Simulation summary

| formula | case | method | result |
|---|---|---|---|
| [Ti(C6H6NO6)(OH)(H2O)](aq) | distorted octahedral, singlet, ligand bound by 1 amine N and 3 carboxyl O; ligand, in any protonation state: nitrilotriacetate | B3LYP-D4/C-PCM with no outer waters | min. Ti–O bond length (ligand carboxyl O) 1.924 Å; largest distance from Ti to a coordinated carboxyl O atom 1.929 Å; bond distance between the titanium centre and the ligand's amine N atom 2.342 Å; Ti–O(hydroxo) bond length 1.780 Å; Ti–OH₂ distance 2.115 Å |
| aqueous species TiO(C2O4)(OH)2²⁻ | distorted square pyramidal, singlet, ligand bound by 2 carboxyl O; ligand, in any protonation state: oxalate | B3LYP-D4/C-PCM with no outer waters | min. Ti–O bond length (ligand carboxyl O) 2.105 Å; largest distance from Ti to a coordinated carboxyl O atom 2.123 Å; Ti–O_oxo distance 1.669 Å; shortest Ti–O(hydroxide) distance 1.900 Å; max. titanium–hydroxide bond length r(Ti–OH) 1.918 Å |